Computed values

Compound, Symmetry, System, Method, Remark, Result
K2HgSiSe4, I-42m, at the lattice parameters of K2HgGeSe4, MACE-MPA-0+D3(BJ) (machine-learned potential), -, elastic constant C44 5.28 GPa; Poisson's ratio (Hill) 0.320; polycrystalline longitudinal sound velocity 2.887 km s⁻¹; aggregate shear-wave velocity V_S 1.487 km s⁻¹; elastic Debye temperature θ_D 164.5 K
Ag2Cu5, I4/mmm, initialized in the I4/mmm phase, EAM (force field), -, elastic constant C44 66.24 GPa; Poisson's ratio (Hill) 0.353; polycrystalline longitudinal sound velocity 4.565 km s⁻¹; aggregate shear-wave velocity V_S 2.174 km s⁻¹; elastic Debye temperature θ_D 307.1 K
Sr8AuN4, R-3m, -, MACE-MPA-0 (machine-learned potential), -, elastic constant C44 10.54 GPa; Poisson's ratio (Hill) 0.280; polycrystalline longitudinal sound velocity 3.655 km s⁻¹; aggregate shear-wave velocity V_S 2.022 km s⁻¹; elastic Debye temperature θ_D 218.7 K
Cr11Si5, Pm-3m, -, r2SCAN meta-GGA, doubtful, elastic constant C44 78.94 GPa; maximum site-projected spin moment 1.899 μB; Poisson's ratio (Hill) 0.294; polycrystalline longitudinal sound velocity 6.124 km s⁻¹; aggregate shear-wave velocity V_S 3.310 km s⁻¹; elastic Debye temperature θ_D 481.1 K
ordered InP0.2Sb0.8, I-4, under an applied pressure of 3 GPa, DFT (PBEsol), -, elastic constant C44 29.88 GPa; Poisson's ratio (Hill) 0.335; polycrystalline longitudinal sound velocity 3.897 km s⁻¹; aggregate shear-wave velocity V_S 1.942 km s⁻¹; elastic Debye temperature θ_D 207.1 K
Lu4InGaN2, P-6m2, at the lattice parameters of Y4InGaN2, PET-OMat-S (machine-learned potential), -, elastic constant C44 46.91 GPa; Poisson's ratio (Hill) 0.181; polycrystalline longitudinal sound velocity 3.710 km s⁻¹; aggregate shear-wave velocity V_S 2.314 km s⁻¹; elastic Debye temperature θ_D 277.1 K
Cd7HgS7Se, R3m, -, SevenNet-l3i5 (machine-learned potential), -, elastic constant C44 13.46 GPa; Poisson's ratio (Hill) 0.366; polycrystalline longitudinal sound velocity 3.805 km s⁻¹; aggregate shear-wave velocity V_S 1.750 km s⁻¹; elastic Debye temperature θ_D 196.2 K
CoCuBi3, P63mc, -, MACE-MPA-0 (machine-learned potential), -, elastic constant C44 27.16 GPa; Poisson's ratio (Hill) 0.366; polycrystalline longitudinal sound velocity 2.836 km s⁻¹; aggregate shear-wave velocity V_S 1.303 km s⁻¹; elastic Debye temperature θ_D 153.2 K